Simulation summary

With r2SCAN+rVV10, we obtain for a cluster of 2 copper atoms on a silanized, (101)-oriented α-cristobalite SiO2 substrate with 2.4 trimethylsilyloxy and 2.4 OH groups per square nanometre (most stable cluster geometry obtained, surface reaction not included) (remark: this method missed its lab check; an atom lies within the surface; may include a change of the surface itself) a binding energy per atom against isolated adatoms (positive if bound) of 1.26 eV and an energy to detach one atom as an isolated adatom of 2.52 eV.
Calculations on Cu_2/H:Si(100)-(2×1), each dimer atom singly H-capped (most stable cluster geometry obtained, surface reaction not included) with HSE06+D3(BJ)//r2SCAN+rVV10 (remark: the same calculation in r2SCAN+rVV10 missed its lab check; an atom lies within the surface; includes the cost of raising sunken adatoms to the surface) yield a binding energy per atom against isolated adatoms (positive if bound) of 0.37 eV and an energy to detach one atom as an isolated adatom of 0.74 eV.